DFT results

| Crystal | System | Theory | Remark | Result |
|---|---|---|---|---|
| AlSb (space group F-43m) doped with 5.4×10²⁰ cm⁻³ C occupying 3.12% of the Sb sublattice | periodic doping, neutral charge state, lattice vectors held at pristine r2SCAN+rVV10 values, SOC off | LAK on r2SCAN geometries | not checked against measurements | Fermi level below the valence band edge (undoped host with as many holes in jellium) 0.180 eV |
| GaAlAs₂ in the P-4m2 structure with 6.25% Si occupancy of the As sublattice (1.4×10²¹ cm⁻³) | ordered alloy supercell, periodic charge-neutral doping, pristine r2SCAN lattice constants, SOC not included | LAK on r2SCAN geometries | not checked against measurements | Fermi level below the valence band edge (undoped host with as many holes in jellium) 0.284 eV |
| InAlP2 (P-4m2) with Zn on 12.5% of the In sites (1.4×10²¹ cm⁻³) | ordered alloy, periodic array of neutral dopants, at the undoped r2SCAN lattice, no spin-orbit coupling | LAK on r2SCAN geometries | not checked against measurements | Fermi level below the valence band edge 0.261 eV; Fermi level below the conduction band edge 2.579 eV |
| GaP (space group F-43m) doped with 7.7×10²⁰ cm⁻³ Ge occupying 3.12% of the P sublattice | regularly spaced neutral dopants, constrained to the pristine r2SCAN cell, no SO coupling | r2SCAN | not checked against measurements | Fermi level below the valence band edge 0.190 eV; Fermi level below the conduction band edge 1.892 eV |
| GaAs (space group F-43m) doped with Hg to 1.4×10²¹ cm⁻³ (6.25% substitution of Ga) | regularly spaced neutral dopants, constrained to the pristine r2SCAN cell, no SO coupling | TASK on r2SCAN geometries | not checked against measurements | Fermi level below the valence band edge (undoped host with as many holes in rigid bands) 0.364 eV; density of states at the Fermi level (undoped host with as many holes in rigid bands) 6.1e+21 per eV per cm³ |
| InSb (space group F-43m) doped with 9.0×10²⁰ cm⁻³ Cd occupying 6.25% of the In sublattice | periodic doping, neutral charge state, lattice vectors held at pristine r2SCAN+rVV10 values, SOC off | LAK on r2SCAN geometries | not checked against measurements | Fermi level below the valence band edge (undoped host with as many holes in rigid bands) 0.305 eV; density of states at the Fermi level (undoped host with as many holes in rigid bands) 4.9e+21 per eV per cm³ |
| Si3Ge (P-4m2) with In on 0.521% of the Si sites (1.9×10²⁰ cm⁻³) | ordered alloy, periodic array of neutral dopants, site beside 2 Si and 2 Ge, at the undoped r2SCAN lattice, site symmetry mm2, no spin-orbit coupling | LAK on r2SCAN geometries | not checked against measurements; another form is close in energy, and other methods may prefer it | Fermi level below the valence band edge (undoped host with as many holes in jellium) 0.120 eV |
| ZnSe (space group F-43m) doped with Na to 1.4×10²¹ cm⁻³ (6.25% substitution of Zn) | regularly spaced neutral dopants, constrained to the pristine r2SCAN cell, no SO coupling | HSE06 on r2SCAN geometries | not checked against measurements | Fermi level below the valence band edge 0.198 eV; Fermi level below the conduction band edge 2.661 eV |
| GaAs (F-43m) with Hg on 1.56% of the Ga sites (3.4×10²⁰ cm⁻³) | periodic array of neutral dopants, at the undoped r2SCAN lattice, no spin-orbit coupling | LAK on r2SCAN geometries | not checked against measurements | Fermi level below the valence band edge (undoped host with as many holes in jellium) 0.141 eV |
| ZnTe (space group F-43m) doped with Sb to 1.1×10²¹ cm⁻³ (6.25% substitution of Te) | periodic doping, neutral charge state, lattice vectors held at pristine r2SCAN+rVV10 values, SOC off | r2SCAN | not checked against measurements | Fermi level below the valence band edge (undoped host with as many holes in rigid bands) 0.252 eV; density of states at the Fermi level (undoped host with as many holes in rigid bands) 7e+21 per eV per cm³ |
| P-4m2 phase of Si₃Ge with thallium substituted for 3.12% of its germanium atoms (3.8×10²⁰ dopants per cm³) | ordered alloy supercell, periodic charge-neutral doping, pristine r2SCAN lattice constants, SOC not included | TASK on r2SCAN geometries | not checked against measurements | Fermi level below the valence band edge 0.199 eV; Fermi level below the conduction band edge 0.801 eV |
| MoS₂ (2H polytype, P63/mmc) containing 5.8×10²⁰ Nb atoms per cm³ on 3.12% of its Mo lattice sites | ordered uncharged dopants in a bulk layered crystal, r2SCAN+rVV10-optimized lattice of the undoped material, spin-orbit effects ignored | LAK on r2SCAN+rVV10 geometries | not checked against measurements | Fermi level below the valence band edge 0.298 eV; Fermi level below the conduction band edge 1.341 eV |
| 3C-SiC (F-43m) with B on 1.56% of the Si sites (7.6×10²⁰ cm⁻³) | periodic array of neutral dopants, at the undoped r2SCAN lattice, no spin-orbit coupling | r2SCAN | not checked against measurements | Fermi level below the valence band edge 0.100 eV; Fermi level below the conduction band edge 1.787 eV |
| InP (F-43m) with Ca on 3.12% of the In sites (6.1×10²⁰ cm⁻³) | periodic array of neutral dopants, at the undoped r2SCAN+rVV10 lattice, no spin-orbit coupling | HSE06 on r2SCAN geometries | not checked against measurements | Fermi level below the valence band edge (undoped host with as many holes in jellium) 0.185 eV |
| P-4m2 phase of Si₃Ge with boron substituted for 0.521% of its silicon atoms (1.9×10²⁰ dopants per cm³) | ordered alloy, neutral dopant array, 4 Si nearest neighbours, unrelaxed cell (undoped r2SCAN lattice), site symmetry -42m, SOC off | TASK on r2SCAN geometries | not checked against measurements; another form is close in energy, and other methods may prefer it | Fermi level below the valence band edge (undoped host with as many holes in rigid bands) 0.138 eV; density of states at the Fermi level (undoped host with as many holes in rigid bands) 2.3e+21 per eV per cm³ |
| γ-InSe in space group R3m with P on 6.25% of its Se sites, N(P) = 1.1×10²¹ cm⁻³ | bulk van der Waals crystal, ordered neutral dopants on the site next to 3 In in the layer's lower half along z, lattice fixed at undoped-host r2SCAN+rVV10 values, 3m site, without spin-orbit coupling | TASK on r2SCAN+rVV10 geometries | not checked against measurements; another form is close in energy, and other methods may prefer it | Fermi level below the valence band edge (undoped host with as many holes in jellium) 0.481 eV |